First-principles data

hexagonal SrLaIn intermetallic (P6₃/mmc) was studied in N12-SX, where its calculated E_g equals 0.00 eV. Within BEEF-vdW, In4AsSb3 (P3m1) is found to have an average DOS within approximately ±0.4 eV of the Fermi level of 0.063 states/eV per atom. Within PBEsol+DMFT, the (110) surface plane of tetragonal Hf₂ZrNi intermetallic (P4/mmm) (t_film = 4.5 Å) is found to have a largest paramagnetic-state d-shell local moment at long times of 0.049 μ_B, a largest equal-time local magnetic moment of any d shell of 1.059 μ_B and an effective mass enhancement of 1.043. A neutral Ag vacancy (site 2 of 2) in Au2Ag3 (C2/m) (30-atom cell, Ag-rich) was studied in HSE06 (remark: doubtful: it includes the strain energy of another functional's geometry), where its ΔE_f equals 0.81 eV. Within rev-vdW-DF2, WMoSSe3 (P21/m) is found to have a ΔE_f of -0.71 eV atom⁻¹. Within PBEsol, tetragonal Nb₃WMo₄ intermetallic (P4/mmm) is found to have a ΔE_f of -0.11 eV atom⁻¹. Within HSEsol, the (100) surface plane of tetragonal lanthanum copper aluminum silicide (LaCuAlSi₂) (I-4m2) (t_film = 6.1 Å) is found to have an average DOS within approximately ±0.2 eV of the Fermi level of 0.472 states/eV per atom. The neutral carbon interstitial in monoclinic copper silicide (Cu₃Si) (C2/m) (32-atom simulation cell) was studied in HSE06, where its average DOS within approximately ±0.4 eV of the Fermi level equals 0.206 states/eV per atom. Nitrogen substituting for oxygen (site 3 of 3) in monoclinic yttrium zirconium oxide (Y₂ZrO₅) (C2/c) (1 of 20 replaced) was studied in LDA (remark: doubtful), where its calculated largest energy gap near the Fermi level equals 2.956 eV. Within r2SCAN+SOC, iodine substituting for tellurium in tetragonal niobium telluride (Nb₅Te₄) (I4/m) (1 of 12 replaced) (remark: doubtful: the average over energy may be far from the value at the Fermi level itself, and can even change the other way) is found to have an average DOS within approximately ±0.4 eV of the Fermi level of 0.435 states/eV per atom. The (0001) surface plane of hexagonal iron arsenide (Fe₃As) (P6₃/mmc) (t_film = 4.2 Å) was studied in BEEF-vdW, where its net magnetization equals 1.90 Bohr magnetons per atom. Pt3PdS8 (R-3m) was studied in PET-MAD-S 1.6+D3(BJ) (machine-learned potential) (remark: without LO-TO splitting), where its maximum zone-center phonon frequency (no LO-TO splitting) equals 353 cm^-1. Within PBEsol, tetragonal Fe₂Al intermetallic (I4₁/amd) is found to have a net magnetization of 1.40 Bohr magnetons per atom. trigonal calcium lead bromide (Ca₂PbBr₆) (P-31m) was studied in SG4 (remark: doubtful: it includes the strain energy of another functional's geometry), where its ΔE_f equals -1.68 eV atom⁻¹. Within r²SCAN, hafnium substituting for barium in tetragonal barium lanthanum titanium oxide (BaLaTi₂O₆) (P4/mmm) (1 of 4 replaced) is found to have an average DOS within approximately ±0.4 eV of the Fermi level of 0.385 states/eV per atom. The (110) surface plane of tetragonal Rh₅CoAl₄ intermetallic (P4/mmm) (t_film = 4.2 Å) was studied in HSE06, where its net magnetization equals 0.36 Bohr magnetons per atom. Within PET-OMAD-S (machine-learned potential), Nb6WPt (I4/mmm) is found to have a Voigt–Reuss–Hill shear modulus of 54.43 GPa, a Young's modulus (Voigt–Reuss–Hill average) of 148.5 GPa, an elastic modulus C11 of 261.9 GPa, an elastic modulus C12 of 142.7 GPa, an elastic modulus C13 of 141.9 GPa and an elastic modulus C33 of 263.2 GPa. Within r²SCAN, the (110) surface of RuRhAl2 (Fm-3m) (8.4 Å film) is found to have a work function Φ of 4.72 eV. Within r²SCAN, tetragonal barium palladium phosphide (BaPd₂P₄) (I4/mmm) is found to have a ΔE_f of -0.76 eV atom⁻¹. The (110) surface of Zr4CoPt (P4/mcc) (9.1 Å film) was studied in PBEsol, where its work function Φ equals 3.34 eV. The (101) surface plane of tetragonal Fe₄Zn₃ intermetallic (I4/mmm) (t_film = 8.6 Å) was studied in WC (remark: doubtful: it includes the strain energy of another functional's geometry), where its surface energy equals 2.54 J m⁻². Within PBEsol+SOC, a neutral oxygen vacancy (site 2 of 5) in monoclinic LiUBO₅ (P2₁/c) (32-atom simulation cell) (remark: doubtful: the moment doesn't fit the electron count, so bands are partly filled on this k-mesh) is found to have a total spin magnetic moment of the cell of 1.141 μ_B, a maximum spin magnetic moment on a single atom of 0.995 μ_B and a maximum magnitude of the site-projected orbital moment of 1.787 μ_B. monoclinic YSc₂H₃I₆ (Cm) was studied in HISS+SOC (remark: doubtful: it includes the strain energy of another functional's geometry), where its energy relative to the composition-weighted average of ScHI₂ and YHI₂ in their R3m forms equals 7.822 meV atom⁻¹. O substituting for C (site 2 of 4) in Hf5Ti2C7 (P-1) (1 in 14) was studied in PBEsol, where its energy of substitution equals -4.26 eV.